- AlVSi7O18 (space group P1): r2SCAN+rVV10 magnetization M 0.00 μB per atom
- KTi2W2N5 (space group R-3m): r²SCAN heat of formation -1.08 eV/atom
- CdZnTe₂ (space group I4̄2d), Li incorporated on the Zn sublattice: a hydrogen-like model (on r2SCAN's band mass) (remark: a hydrogen-like estimate) distance of the deepest charge transition level from the closer band edge 0.05 eV, dopant acceptor level above the VBM 0.05 eV
- In₆AlAs₇ (space group Cm): r2SCAN+rVV10 atomic volume 27.2 Å3/atom
- BiAsO₃ (space group P2₁/c): r2SCAN+rVV10 atomic volume 14.9 Å3/atom
- YNiGe (space group Pnma): GGA-PBEsol crystallographic density Dx 7.10 g/cm³, DOS at the Fermi level 0.59 per eV per atom
- 2H-silver aluminate: the study of doping limits (r2SCAN, against HSE06's band edges) E_CBM − E_pin for n-type doping 0.55 eV, p-type Fermi-level pinning energy above the valence-band maximum -0.61 eV
- Na₁₂Li₃CuMg₄Mo₁₂O₄₈ (space group R3̄): HSE calculated bandgap energy 2.69 eV
- Zr₅TaC₆ (space group P3̄m1): r²SCAN magnetization M 0.00 μB per atom
- CaPr₂Sc₂O₇ (space group Cmc2₁): r2SCAN+rVV10 (remark: 4f moments left out) magnetization M 0.00 μB per atom
- Nb₂N₃ (space group Pnma), (0 1 3) surface, slab: large: BEEF-vdW, on RPBE's structures BEEF-vdW oxygen adsorption energy E_ads -0.04 eV
- Ba6PdGe14Si9O54 (space group P3): r²SCAN atomic volume 13.7 Å3/atom
- LaSc(BO₃)₂ (space group P2₁): HSE calculated bandgap energy 6.31 eV
- CaNi₃O₇ (space group R3̄): r2SCAN+U+rVV10 crystallographic density Dx 4.48 g/cm³, energy above the convex hull of competing phases 102 meV/atom
- Ag₁₅Cd₈ZnGe₇BSe₃₂ (space group P1): HSEsol calculated bandgap energy 0.71 eV
- Ta₁₅C₁₄ (space group Immm), (1 3 0) surface: r²SCAN surface formation energy 1.74 J/m^2